Simulation summary

PET-MAD-S 1.6 (machine-learned potential) run on Pd₂AuCuSn (space group P3m1, no. 156) finished: elastic tensor component C44 = 2.15 GPa, VRH Poisson's ratio = 0.452
PET-OMAD-S (machine-learned potential) run on Ge₅C (space group I4̄m2, no. 119) finished: elastic tensor component C44 = 55.28 GPa, VRH Poisson's ratio = 0.273, Vickers hardness HV from an empirical formula = 7.032 GPa, longitudinal wave velocity of the polycrystalline aggregate = 5.183 km/s, polycrystalline transverse sound velocity = 2.895 km/s, Debye characteristic temperature from elastic data = 361.6 K
r2SCAN meta-GGA run on TaWTi₂ (space group Fm3̄m, no. 225) finished: elastic tensor component C44 = 42.37 GPa, VRH Poisson's ratio = 0.417, longitudinal wave velocity of the polycrystalline aggregate = 4.328 km/s, polycrystalline transverse sound velocity = 1.631 km/s, Debye characteristic temperature from elastic data = 216.2 K
DFT (PBE) run on fcc lithium finished: elastic tensor component C44 = 11.38 GPa, VRH Poisson's ratio = 0.322 [experiment: Li (phase not stated): Poisson's ratio 0.359 (83 K)]
DFT-LDA run on ZrPtGe (space group F4̄3m, no. 216) finished: elastic tensor component C44 = 81.93 GPa, VRH Poisson's ratio = 0.322, longitudinal wave velocity of the polycrystalline aggregate = 4.924 km/s, polycrystalline transverse sound velocity = 2.521 km/s, Debye characteristic temperature from elastic data = 316.5 K
PET-OMAD-S (machine-learned potential) run on B₃N₂P (space group I4̄m2, no. 119) finished: elastic tensor component C44 = 282.5 GPa, VRH Poisson's ratio = 0.154, Vickers hardness HV from an empirical formula = 35.27 GPa, longitudinal wave velocity of the polycrystalline aggregate = 13.08 km/s, polycrystalline transverse sound velocity = 8.360 km/s, Debye characteristic temperature from elastic data = 1393 K
PET-OMAD-S (machine-learned potential) run on BiScAl₂N₄ (space group R3̄m, no. 166) finished: elastic tensor component C44 = 114.6 GPa, VRH Poisson's ratio = 0.258, longitudinal wave velocity of the polycrystalline aggregate = 7.202 km/s, polycrystalline transverse sound velocity = 4.115 km/s, Debye characteristic temperature from elastic data = 614.0 K
MACE-MPA-0 (machine-learned potential) run on WVC₂ (space group P3̄m1, no. 164) finished: elastic tensor component C44 = 215.1 GPa, VRH Poisson's ratio = 0.288, longitudinal wave velocity of the polycrystalline aggregate = 8.172 km/s, polycrystalline transverse sound velocity = 4.456 km/s, Debye characteristic temperature from elastic data = 685.7 K
PET-OMAD-S (machine-learned potential) run on SrPd₂Si₂ (space group I4/mmm, no. 139) finished: elastic tensor component C44 = 59.02 GPa, VRH Poisson's ratio = 0.298, longitudinal wave velocity of the polycrystalline aggregate = 4.860 km/s, polycrystalline transverse sound velocity = 2.609 km/s, Debye characteristic temperature from elastic data = 330.5 K
PET-OMAD-S (machine-learned potential) run on tetragonal calcium tungstate finished: elastic tensor component C44 = 28.00 GPa, maximum zone-centre phonon frequency ω_max of the modelled cell = 897.2 cm-1, VRH Poisson's ratio = 0.345, longitudinal wave velocity of the polycrystalline aggregate = 4.389 km/s, polycrystalline transverse sound velocity = 2.136 km/s, Debye characteristic temperature from elastic data = 305.3 K [experiment: C44 33.5 GPa (tetragonal, single crystal, 298 K), Poisson's ratio 0.29, longitudinal speed of sound 4.616 km/s (tetragonal, 293 K, Hill average of measured adiabatic single-crystal elastic constants), transverse speed of sound 2.466 km/s (tetragonal, 293 K, Hill average of measured adiabatic single-crystal elastic constants), Debye temperature 355 K]
rev-vdW-DF2 run on LiIrIn₂ (space group Fm3̄m, no. 225) finished: elastic tensor component C44 = 66.60 GPa, VRH Poisson's ratio = 0.343, longitudinal wave velocity of the polycrystalline aggregate = 3.888 km/s, polycrystalline transverse sound velocity = 1.901 km/s, Debye characteristic temperature from elastic data = 245.3 K
PET-OMAD-S (machine-learned potential) run on Hf₂Ge (space group I4/mcm, no. 140) finished: elastic tensor component C44 = 82.48 GPa, VRH Poisson's ratio = 0.251, longitudinal wave velocity of the polycrystalline aggregate = 4.160 km/s, polycrystalline transverse sound velocity = 2.397 km/s, Debye characteristic temperature from elastic data = 297.8 K
PET-OMAD-S (machine-learned potential) run on BInN₂ (space group I4̄2d, no. 122) finished: elastic tensor component C44 = 168.3 GPa, VRH Poisson's ratio = 0.270, longitudinal wave velocity of the polycrystalline aggregate = 7.564 km/s, polycrystalline transverse sound velocity = 4.247 km/s, Debye characteristic temperature from elastic data = 663.1 K
PET-OMAD-S (machine-learned potential) run on AlB2-type LuB2 (space group P6/mmm) finished: elastic tensor component C44 = 148.6 GPa, maximum zone-centre phonon frequency ω_max of the modelled cell = 712.5 cm-1, VRH Poisson's ratio = 0.197, longitudinal wave velocity of the polycrystalline aggregate = 5.998 km/s, polycrystalline transverse sound velocity = 3.684 km/s, Debye characteristic temperature from elastic data = 545.5 K
PET-OMAD-S (machine-learned potential) run on AlB2-type TaB2 (space group P6/mmm) finished: elastic tensor component C44 = 222.2 GPa, VRH Poisson's ratio = 0.223, longitudinal wave velocity of the polycrystalline aggregate = 6.415 km/s, polycrystalline transverse sound velocity = 3.829 km/s, Debye characteristic temperature from elastic data = 605.9 K [experiment: Debye temperature 452 K (calorimetric, low-temperature heat capacity)]
Stillinger-Weber (force field) run on HgZn2Te3 (space group I-4m2) finished: elastic tensor component C44 = 19.51 GPa, VRH Poisson's ratio = 0.337, longitudinal wave velocity of the polycrystalline aggregate = 3.308 km/s, polycrystalline transverse sound velocity = 1.641 km/s, Debye characteristic temperature from elastic data = 176.3 K